gaseous Ru(cod)(CO)2, name: dicarbonyl(1,5-cyclooctadiene)ruthenium / binary-encounter-Bethe (BEB) theory on Hartree-Fock orbitals with an ωB97M-V threshold (remark: not checked against measurements; Hartree-Fock's electronic state may differ from DFT's) / electron-impact ionization rate constant (Maxwellian EEDF, Te = 2 eV): 1.1e-15 m³/s / electron-impact ionization rate constant (Maxwellian EEDF, Te = 3 eV): 7.2e-15 m³/s / electron-impact ionization rate constant (Maxwellian EEDF, Te = 5 eV): 4e-14 m³/s / electron-impact ionization rate constant (Maxwellian EEDF, Te = 10 eV): 2e-13 m³/s
gaseous IrO2I, name: iododioxoiridium / binary-encounter-Bethe (BEB) theory on Hartree-Fock orbitals with an ωB97M-V threshold (remark: not checked against measurements; Hartree-Fock's electronic state may differ from DFT's) / electron-impact ionization rate constant (Maxwellian EEDF, Te = 2 eV): 2.7e-16 m³/s / electron-impact ionization rate constant (Maxwellian EEDF, Te = 3 eV): 2.3e-15 m³/s / electron-impact ionization rate constant (Maxwellian EEDF, Te = 5 eV): 1.5e-14 m³/s / electron-impact ionization rate constant (Maxwellian EEDF, Te = 10 eV): 7.6e-14 m³/s
gaseous SnCp, name: (cyclopentadienyl)tin / binary-encounter-Bethe (BEB) theory on Hartree-Fock orbitals with an ωB97M-V threshold (remark: not checked against measurements) / electron-impact ionization rate constant (Maxwellian EEDF, Te = 2 eV): 2.4e-15 m³/s / electron-impact ionization rate constant (Maxwellian EEDF, Te = 3 eV): 1e-14 m³/s / electron-impact ionization rate constant (Maxwellian EEDF, Te = 5 eV): 4.1e-14 m³/s / electron-impact ionization rate constant (Maxwellian EEDF, Te = 10 eV): 1.5e-13 m³/s
gaseous NHSiMe3, name: trimethylsilylaminyl radical / binary-encounter-Bethe (BEB) theory on Hartree-Fock orbitals with an ωB97M-V threshold (remark: not checked against measurements) / electron-impact ionization rate constant (Maxwellian EEDF, Te = 2 eV): 1.9e-16 m³/s / electron-impact ionization rate constant (Maxwellian EEDF, Te = 3 eV): 1.9e-15 m³/s / electron-impact ionization rate constant (Maxwellian EEDF, Te = 5 eV): 1.5e-14 m³/s / electron-impact ionization rate constant (Maxwellian EEDF, Te = 10 eV): 8.7e-14 m³/s
gaseous CuCl(PH3), name: chloro(phosphine)copper / binary-encounter-Bethe (BEB) theory on Hartree-Fock orbitals with an ωB97M-V threshold (remark: not checked against measurements; Hartree-Fock's electronic state may differ from DFT's) / electron-impact ionization rate constant (Maxwellian EEDF, Te = 2 eV): 4e-16 m³/s / electron-impact ionization rate constant (Maxwellian EEDF, Te = 3 eV): 2.8e-15 m³/s / electron-impact ionization rate constant (Maxwellian EEDF, Te = 5 eV): 1.6e-14 m³/s / electron-impact ionization rate constant (Maxwellian EEDF, Te = 10 eV): 7.5e-14 m³/s
gaseous AuF3, name: gold trifluoride / binary-encounter-Bethe (BEB) theory on Hartree-Fock orbitals with an ωB97M-V threshold (remark: not checked against measurements; Hartree-Fock's electronic state may differ from DFT's) / electron-impact ionization rate constant (Maxwellian EEDF, Te = 2 eV): 2.5e-17 m³/s / electron-impact ionization rate constant (Maxwellian EEDF, Te = 3 eV): 3.6e-16 m³/s / electron-impact ionization rate constant (Maxwellian EEDF, Te = 5 eV): 3.9e-15 m³/s / electron-impact ionization rate constant (Maxwellian EEDF, Te = 10 eV): 3.1e-14 m³/s
gaseous HfEt(NMe2), name: (dimethylamido)(ethyl)hafnium / binary-encounter-Bethe (BEB) theory on Hartree-Fock orbitals with an ωB97M-V threshold (remark: not checked against measurements; Hartree-Fock's electronic state may differ from DFT's; the spin-orbit correction may lower a closed shell slightly too much) / electron-impact ionization rate constant (Maxwellian EEDF, Te = 2 eV): 2.5e-15 m³/s / electron-impact ionization rate constant (Maxwellian EEDF, Te = 3 eV): 1.1e-14 m³/s / electron-impact ionization rate constant (Maxwellian EEDF, Te = 5 eV): 4.3e-14 m³/s / electron-impact ionization rate constant (Maxwellian EEDF, Te = 10 eV): 1.7e-13 m³/s
gaseous TiCl4(AsH3), name: (arsine)tetrachlorotitanium / binary-encounter-Bethe (BEB) theory on Hartree-Fock orbitals with an ωB97M-V threshold (remark: not checked against measurements; Hartree-Fock's electronic state may differ from DFT's) / electron-impact ionization rate constant (Maxwellian EEDF, Te = 2 eV): 3.2e-16 m³/s / electron-impact ionization rate constant (Maxwellian EEDF, Te = 3 eV): 3.1e-15 m³/s / electron-impact ionization rate constant (Maxwellian EEDF, Te = 5 eV): 2.4e-14 m³/s / electron-impact ionization rate constant (Maxwellian EEDF, Te = 10 eV): 1.3e-13 m³/s
gaseous HfF, name: hafnium monofluoride / binary-encounter-Bethe (BEB) theory on Hartree-Fock orbitals with an ωB97M-V threshold (remark: not checked against measurements; its ionization threshold is unsure; Hartree-Fock's electronic state may differ from DFT's) / electron-impact ionization rate constant (Maxwellian EEDF, Te = 2 eV): 1.3e-15 m³/s / electron-impact ionization rate constant (Maxwellian EEDF, Te = 3 eV): 5.9e-15 m³/s / electron-impact ionization rate constant (Maxwellian EEDF, Te = 5 eV): 2.2e-14 m³/s / electron-impact ionization rate constant (Maxwellian EEDF, Te = 10 eV): 7.2e-14 m³/s
gaseous SnCl2(NMe3), name: dichloro(trimethylamine)tin / binary-encounter-Bethe (BEB) theory on Hartree-Fock orbitals with an ωB97M-V threshold (remark: not checked against measurements) / electron-impact ionization rate constant (Maxwellian EEDF, Te = 2 eV): 6e-16 m³/s / electron-impact ionization rate constant (Maxwellian EEDF, Te = 3 eV): 4.6e-15 m³/s / electron-impact ionization rate constant (Maxwellian EEDF, Te = 5 eV): 2.9e-14 m³/s / electron-impact ionization rate constant (Maxwellian EEDF, Te = 10 eV): 1.4e-13 m³/s
gaseous AlMe2F, name: fluorodimethylaluminium / binary-encounter-Bethe (BEB) theory on Hartree-Fock orbitals with an ωB97M-V threshold (remark: not checked against measurements) / electron-impact ionization rate constant (Maxwellian EEDF, Te = 2 eV): 1.4e-16 m³/s / electron-impact ionization rate constant (Maxwellian EEDF, Te = 3 eV): 1.4e-15 m³/s / electron-impact ionization rate constant (Maxwellian EEDF, Te = 5 eV): 1e-14 m³/s / electron-impact ionization rate constant (Maxwellian EEDF, Te = 10 eV): 5.9e-14 m³/s
gaseous AsH2(NHMe), name: (methylamino)arsine / binary-encounter-Bethe (BEB) theory on Hartree-Fock orbitals with an ωB97M-V threshold (remark: not checked against measurements) / electron-impact ionization rate constant (Maxwellian EEDF, Te = 2 eV): 4e-16 m³/s / electron-impact ionization rate constant (Maxwellian EEDF, Te = 3 eV): 2.8e-15 m³/s / electron-impact ionization rate constant (Maxwellian EEDF, Te = 5 eV): 1.6e-14 m³/s / electron-impact ionization rate constant (Maxwellian EEDF, Te = 10 eV): 7.5e-14 m³/s
gaseous AlH2(NEtMe), name: (ethylmethylamido)dihydridoaluminium / binary-encounter-Bethe (BEB) theory on Hartree-Fock orbitals with an ωB97M-V threshold (remark: not checked against measurements) / electron-impact ionization rate constant (Maxwellian EEDF, Te = 2 eV): 4.3e-16 m³/s / electron-impact ionization rate constant (Maxwellian EEDF, Te = 3 eV): 3.1e-15 m³/s / electron-impact ionization rate constant (Maxwellian EEDF, Te = 5 eV): 1.9e-14 m³/s / electron-impact ionization rate constant (Maxwellian EEDF, Te = 10 eV): 9.9e-14 m³/s
gaseous InHEt, name: ethylhydridoindium / binary-encounter-Bethe (BEB) theory on Hartree-Fock orbitals with an ωB97M-V threshold (remark: not checked against measurements) / electron-impact ionization rate constant (Maxwellian EEDF, Te = 2 eV): 8.1e-16 m³/s / electron-impact ionization rate constant (Maxwellian EEDF, Te = 3 eV): 4.2e-15 m³/s / electron-impact ionization rate constant (Maxwellian EEDF, Te = 5 eV): 2e-14 m³/s / electron-impact ionization rate constant (Maxwellian EEDF, Te = 10 eV): 8.4e-14 m³/s
gaseous SiH3(SH), name: (sulfanyl)silane / binary-encounter-Bethe (BEB) theory on Hartree-Fock orbitals with an ωB97M-V threshold (remark: not checked against measurements) / electron-impact ionization rate constant (Maxwellian EEDF, Te = 2 eV): 2.3e-16 m³/s / electron-impact ionization rate constant (Maxwellian EEDF, Te = 3 eV): 1.9e-15 m³/s / electron-impact ionization rate constant (Maxwellian EEDF, Te = 5 eV): 1.3e-14 m³/s / electron-impact ionization rate constant (Maxwellian EEDF, Te = 10 eV): 6.3e-14 m³/s
gaseous NiOBr, name: bromooxonickel / binary-encounter-Bethe (BEB) theory on Hartree-Fock orbitals with an ωB97M-V threshold (remark: not checked against measurements; its ionization threshold is unsure; Hartree-Fock's electronic state may differ from DFT's) / electron-impact ionization rate constant (Maxwellian EEDF, Te = 2 eV): 2.2e-16 m³/s / electron-impact ionization rate constant (Maxwellian EEDF, Te = 3 eV): 1.8e-15 m³/s / electron-impact ionization rate constant (Maxwellian EEDF, Te = 5 eV): 1.2e-14 m³/s / electron-impact ionization rate constant (Maxwellian EEDF, Te = 10 eV): 5.8e-14 m³/s
gaseous WOBr4, name: tetrabromooxotungsten / binary-encounter-Bethe (BEB) theory on Hartree-Fock orbitals with an ωB97M-V threshold (remark: not checked against measurements; Hartree-Fock's electronic state may differ from DFT's) / electron-impact ionization rate constant (Maxwellian EEDF, Te = 2 eV): 4.2e-16 m³/s / electron-impact ionization rate constant (Maxwellian EEDF, Te = 3 eV): 3.9e-15 m³/s / electron-impact ionization rate constant (Maxwellian EEDF, Te = 5 eV): 2.7e-14 m³/s / electron-impact ionization rate constant (Maxwellian EEDF, Te = 10 eV): 1.4e-13 m³/s
gaseous InMe2Br, name: bromodimethylindium / binary-encounter-Bethe (BEB) theory on Hartree-Fock orbitals with an ωB97M-V threshold (remark: not checked against measurements) / electron-impact ionization rate constant (Maxwellian EEDF, Te = 2 eV): 4.4e-16 m³/s / electron-impact ionization rate constant (Maxwellian EEDF, Te = 3 eV): 3.5e-15 m³/s / electron-impact ionization rate constant (Maxwellian EEDF, Te = 5 eV): 2.1e-14 m³/s / electron-impact ionization rate constant (Maxwellian EEDF, Te = 10 eV): 1e-13 m³/s
gaseous AsOCl3, name: trichlorooxoarsenic / binary-encounter-Bethe (BEB) theory on Hartree-Fock orbitals with an ωB97M-V threshold (remark: not checked against measurements) / electron-impact ionization rate constant (Maxwellian EEDF, Te = 2 eV): 1.4e-16 m³/s / electron-impact ionization rate constant (Maxwellian EEDF, Te = 3 eV): 1.5e-15 m³/s / electron-impact ionization rate constant (Maxwellian EEDF, Te = 5 eV): 1.3e-14 m³/s / electron-impact ionization rate constant (Maxwellian EEDF, Te = 10 eV): 7.7e-14 m³/s